DFT results

- monoclinic InGaAl₂O₆ [Cm], [100] axis strained uniaxially by -2%: SevenNet-0 (machine-learned potential) atomic volume 10.9 Å³ per atom
- monoclinic Sc₂S₃ [C2/m], [010] axis strained uniaxially by -1%: GGA-PBE atomic volume 21.3 Å³ per atom
- rhombohedral Mo₂N [R3̄m]: LAK ΔEf -0.26 eV/atom; vs experimental value: Mo2N (phase not stated): formation enthalpy -19.5 kcal/mol, or -0.2819 eV/atom (298 K)
- orthorhombic TiCr₂Ga₆ [C222], using the TiCr₂Si₆ cell parameters: GGA-PBE electronic density of states near the Fermi level (within about 0.2 eV) 0.725 states/eV per atom
- monoclinic Sc₄GaN₅ [C2/m]: GGA-PBEsol (remark: doubtful) mean high-frequency relative permittivity 10.54, directionally averaged long-wavelength refractive index 3.247
- Sc2BiAlO6 [P-6m2]: HSE theoretical direct band gap 3.217 eV
- orthorhombic SrNiO₂ [Cmcm], magnetic ordering: ferromagnetic: r²SCAN maximum spin magnetic moment on a single atom 0.000 Bohr magnetons
- tetragonal FeNiAgPb [P4mm]: PET-OMat-S (machine-learned potential) atomic volume 16.8 Å³ per atom